Calculated properties

| Formula | Symmetry | Functional | Result |
|---|---|---|---|
| cubic AcIn3 | Pm-3m | r2SCAN | total magnetic moment per atom 0.00 Bohr magnetons per atom |
| orthorhombic RbPd2As2 | Cmcm | r2SCAN+rVV10 | E_f -0.52 eV/atom |
| monoclinic RbSb2 | C2/m | r2SCAN+rVV10 | density 4.55 g/cm³; signed distance to the hull of all other phases (positive above) -21 meV per atom; cohesive energy (E_coh) 2.54 eV/atom |
| rhombohedral Li2CaTeI2 | R3m | r2SCAN+rVV10 | E_f -1.52 eV/atom |